Compound  Space group  System  Method  Remark  Axial hyperfine parameter b for ¹⁸³W (with A∥ = a + 2b) [MHz]
hafnium zirconate  No. 7  Sc-on-Hf substitution adjacent to a W-on-Hf substitution (ScHf–WHf), polar orthorhombic phase, Hf and Zr in alternate (001) planes, charge 0, spin 1/2, about C1 symmetry, nucleus: W with 7 O at 1.94 to 2.23 Å, part of the defect and with the most spin  r²SCAN on HSE06 geometries  transition-metal guests' couplings missed their lab check; the orbital term is left out, and may be large; the isotropic part lacks core polarization; in a test radical the isotropic part was over 25% off the all-electron value  -30.9
zinc-blende GaP  F-43m  W on Ga's site, charge +1, spin 1, about Td symmetry, nucleus: W with 4 P at 2.36 Å, part of the defect and with the most spin  hybrid DFT (HSE06)  transition-metal guests' couplings missed their lab check; the orbital term is left out, and may be large; the isotropic part lacks core polarization; in a test radical the isotropic part was over 25% off the all-electron value  0.00
m-hafnium dioxide  -  Si-on-Hf substitution adjacent to a W-on-Hf substitution (SiHf–WHf), charge +1, spin 1/2, about C1 symmetry, nucleus: W with 7 O at 1.91 to 2.22 Å, part of the defect and with the most spin  hybrid DFT (HSE06)  transition-metal guests' couplings missed their lab check; the orbital term is left out, and may be large; the isotropic part lacks core polarization; in a test radical the isotropic part was over 25% off the all-electron value  -35.1
tetragonal strontium titanium oxide  -  W-on-Ti substitution (WTi), charge +1, spin 1/2, about C1 symmetry, nucleus: W with 6 O at 1.88 to 1.97 Å, part of the defect and with the most spin  hybrid DFT (HSE06)  transition-metal guests' couplings missed their lab check; some of the distortion may be the host's own; the orbital term is left out, and may be large; the isotropic part lacks core polarization; in a test radical the isotropic part was over 25% off the all-electron value  -21.2